{"formula": "HfMoAs4", "sg": "Cm, #8", "xc": "PET-OMAD-S (machine-learned potential)", "formation energy [eV atom⁻¹]": -0.53}
{"formula": "MnNbAs2", "sg": "P-3m1", "case": "(11-20) surface, 5.1 Å film", "xc": "GGA-PBEsol", "electron work function [eV]": 4.57}